DFT results

1. SiO2 on fully strained Si0.5Ge0.5(001) (a∥ = a_Si), Si dangling bond (backed by two Si and one Ge, a centre of the Pb family) near the interface, 0.9 Å into the Si0.5Ge0.5 from interface 1, total charge -1, reaction: Si-H + H in a bond of the channel → bare Si + H2: HSE06 (remark: one path at one site in one model; the bonds that change differ from those named; this method missed its lab check) energy of the initial state relative to the neutral dangling bond alone, H2 in the gas and an electron at the conduction edge of Si0.5Ge0.5 -0.33 eV, energy of the transition state relative to the neutral dangling bond alone, H2 in the gas and an electron at the conduction edge of Si0.5Ge0.5 0.59 eV